DFT results

[vdW-DF] L10 VRh, (110) surface plane, 3.8 Å thick film: density of states within about 0.2 eV of the Fermi level = 1.425 states/eV per atom
[r2SCAN] Zn3S2Te [Imm2], neutral Te vacancy (VTe), 30-atom simulation cell: mean outward shift of the defect site's first shell of neighbours = -0.148 Å, largest shift of a host atom = 0.792 Å
[r2SCAN] MnTiF6 (manganese fluorotitanate) [Fm-3m], (001) surface plane, 7.9 Å thick film: ionization energy = 7.12 eV
[PET-OMat-S (machine-learned potential)] Zr3NbC2N2 [P-6m2]: shear modulus (Hill average) = 136.7 GPa, Young's modulus (Hill average) = 343.1 GPa, elastic constant C11 = 431.2 GPa, elastic constant C12 = 133.8 GPa, elastic constant C13 = 125.1 GPa, elastic constant C33 = 470.4 GPa
[r2SCAN] Cd2GeSe4 [I-42m], (101) surface plane, 5.2 Å thick film: ionization energy = 6.18 eV
[PET-OMat-S (machine-learned potential)] Cu3AsS4 [P-43m], neutral K interstitial, 32-atom cell, from the pure elements: formation energy = 1.01 eV
[HSE06] PdAu6In [Fmmm]: calculated band gap = 0.00 eV
[PET-OMat-S (machine-learned potential)] SmPt2Ge2 [P4/nmm], (100) surface, 4.3 Å film: surface energy = 0.95 J/m²
[LDA] TiRh2Ni [P4/mmm], Cu substituting for Ni, 1 in 8 (remark: doubtful: it includes the strain energy of another functional's geometry): substitution energy = 0.32 eV
[LDA] TiCl3 (titanous chloride) [C2/c], 2D form, 1L nanosheet: calculated band gap = 0.00 eV
[HSE06] B-Ta2O5 [C2/c], (001) surface, 13.4 Å film: electron affinity = 5.47 eV; vs lab value: Ta2O5 (phase not stated): electron affinity 3.3 eV
[v2-sregTM] GaAl2PAs2 [Immm], (001) surface, 17.0 Å film: work function = 4.72 eV
[r2SCAN] Rb2WClI5 [I4mm]: density of states within about 0.4 eV of the Fermi level = 0.790 states/eV per atom
[r2SCAN] La2Pd4As3P [P-4m2], Ag replacing Pd (AgPd) (site 1 of 3), 1-in-16 replacement: lattice constant a = 4.452 Å, lattice constant c = 9.797 Å, mean distance from the doped site to its 4 nearest neighbours = 2.651 Å, change in volume per atom = 0.565 %
[PET-OMat-S (machine-learned potential)] MgY4Zn2Al [R-3m], (10-10) surface plane, 5.9 Å thick film: surface energy = 1.02 J/m²
[HSE03] RuRhAl12 [Amm2], neutral Rh interstitial, 28-atom cell: density of states within about 0.4 eV of the Fermi level = 0.281 states/eV per atom
[vdW-DF2] Pt2Sn [I4/mmm], Pd substituting for Pt, 1 in 16: density of states within about 0.4 eV of the Fermi level = 0.357 states/eV per atom
[SevenNet-l3i5 (machine-learned potential)] VCoPtPd [I-4m2] (remark: without LO-TO splitting): highest zone-center phonon = 219 cm⁻¹
[PET-MAD-S 1.6 (machine-learned potential)] Ti3Ag3S8 [R-3m], Sn replacing Ti (SnTi), 1-in-6 replacement: substitution energy = 3.07 eV
[HSE06] YAlCO [R-3m], neutral Al vacancy (VAl), 32-atom simulation cell (remark: doubtful: the k-mesh, or the interpolation on it, may be too coarse): calculated widest gap near the Fermi level = 0.615 eV, net spin moment of the cell = 0.500 μB, largest spin moment on one atom = 0.071 μB
[r2SCAN] Fr2PtH2 [I4/mmm], (100) surface plane, 8.8 Å thick film: distance between the film's outermost nuclei = 7.305 Å, shortest distance between two atoms = 1.660 Å
[r2SCAN] Zr2NiSi3 [Fmmm], Ta substituting for Zr (next to 2 Ni and 10 Si), 1 in 8: density of states within about 0.4 eV of the Fermi level = 0.274 states/eV per atom
[HSE06] Sc2GeSe4 [I41/amd], Al replacing Ge (AlGe), 1-in-4 replacement: calculated widest gap near the Fermi level = 0.812 eV, calculated gap between filled and empty levels = 0.000 eV
[MACE-MPA-0 (machine-learned potential)] Co3PtNi3 [P63/m], (0001) surface plane, 8.2 Å thick film: surface energy = 1.96 J/m²